| crystal | space group | system | theory | remark | formation energy E_f [eV] |
|---|---|---|---|---|---|
| GaAl2As3 | P3m1 | neutral arsenic vacancy (next to 3 Al and 1 Ga), +1% biaxial strain in the (0001) plane (cubic {111}), 54-atom supercell, referenced to the pure elements | WC | doubtful: it includes the strain energy of another functional's geometry | 3.66 |
| Hf3GeO8 | P-43m | neutral fluorine interstitial, relative to the pure elements, supercell of 24 atoms | DFT-LDA | doubtful: it includes the strain energy of another functional's geometry | 0.13 |